When the reaction O-H* + Hf(MeCp)2Me(OMe) → O-Hf(MeCp)2(OMe)* + CH4 (Hf(MeCp)2Me(OMe) = methoxo(methyl)bis(methylcyclopentadienyl)hafnium) on hydroxylated α-cristobalite SiO2(101) (4.9 single silanols/nm²) (1.63 nm² cell, gas at 10 Pa) is calculated with transition-state theory on rev-vdW-DF2//r2SCAN+rVV10 (remark: this method missed its lab check on sticking probabilities; an upper limit; with estimated vibrations), the log10 of the net turnover frequency in s⁻¹ at 150 °C, neglecting competing reactions is -4.0, the log10 of the net turnover frequency in s⁻¹ at 250 °C, neglecting competing reactions is -4.2, the log10 of the net turnover frequency in s⁻¹ at 350 °C, neglecting competing reactions is -4.3 and the log10 of the net turnover frequency in s⁻¹ at 450 °C, neglecting competing reactions is -4.4.
When the reaction Hf(OiPr)4 → Hf(OiPr)3* + OiPr* (Hf(OiPr)4 = tetraisopropoxohafnium) at a full inhibitor layer of aniline (bound by aniline → C6H6N* + ½ H2; 2.7 per nm²) on bare W(110) (1.48 nm² cell, gas at 10 Pa) is calculated with transition-state theory on optB88-vdW//r2SCAN+rVV10 (remark: not checked against measurements; the product can fall back, so it assumes a further step that takes 1 s; with estimated vibrations), the log10 of the net turnover frequency in s⁻¹ at 150 °C, neglecting competing reactions is -12.8, the log10 of the net turnover frequency in s⁻¹ at 250 °C, neglecting competing reactions is -12.2 and the log10 of the net turnover frequency in s⁻¹ at 350 °C, neglecting competing reactions is -13.2.